Simulation summary

crystal; symmetry; system; functional; result; lab value
Ho3Co11B4; P6/mmm; -; PBE; "lattice parameter a 5.011 angstrom; c lattice constant 9.726 angstrom"; a = 5.03 Å (Ce3Co11B4 type, 298 K)
TiV2NbO8; Pmmm; [100] axis strained uniaxially by -1.6%; PBE; "lattice parameter a 2.909 angstrom; b-axis length 6.605 angstrom; c lattice constant 6.673 angstrom; crystallographic density Dx 4.800 g cm⁻³; mean NN distance 1.963 angstrom; shortest O–neighbor distance in the first coordination shell 1.951 angstrom"; -
Bi3SbTe6; R3m; -1.5% biaxial strain in the (0001) plane; r²SCAN+D3(BJ); "lattice parameter a 4.300 angstrom; c lattice constant 63.55 angstrom; crystallographic density Dx 7.414 g cm⁻³; mean NN distance 3.066 angstrom; shortest Te–neighbor distance in the first coordination shell 2.998 angstrom; longest Te bond length in the first coordination shell 3.240 angstrom"; -
ZrMoMn2Ru4; R-3m; +0.75% biaxial strain in the (0001) plane; PBEsol; "lattice parameter a 4.365 angstrom; c lattice constant 21.18 angstrom; crystallographic density Dx 9.995 g cm⁻³; mean NN distance 2.590 angstrom; shortest Mn–neighbor distance in the first coordination shell 2.576 angstrom; longest Mn bond length in the first coordination shell 3.079 angstrom"; -
SmCr4Si; Cmmm; -; PBE; "lattice parameter a 5.251 angstrom; b-axis length 9.031 angstrom; c lattice constant 7.771 angstrom"; -
GeBiSb3Te7; P3m1; -; rVV10; "lattice parameter a 4.397 angstrom; c lattice constant 24.02 angstrom; crystallographic density Dx 6.358 g cm⁻³; mean NN distance 3.084 angstrom"; -
zuktamrurite (iron diphosphide); -; -; PBEsol; "lattice parameter a 4.923 angstrom; b-axis length 5.584 angstrom; c lattice constant 2.684 angstrom; crystallographic density Dx 5.301 g cm⁻³; mean NN distance 2.215 angstrom; shortest Fe–neighbor distance in the first coordination shell 2.215 angstrom"; a = 4.99 Å (oP6, on the paper's own axes), density = 5.07 g/cm³ (X-ray)
A15 trivanadium silicide; Pm-3n; 12 GPa; r2SCAN; "lattice parameter a 4.601 angstrom; crystallographic density Dx 6.169 g cm⁻³; mean NN distance 2.368 angstrom; shortest V–neighbor distance in the first coordination shell 2.300 angstrom; longest V bond length in the first coordination shell 2.817 angstrom; volume change -5.133 %"; "V3Si (A15, Pm-3n) at ambient pressure: a = 4.722 Å (with 0.25% Fe, Mn); V3Si (Pm-3n) at ambient pressure: density = 5.7 g/cm³ (298 K)"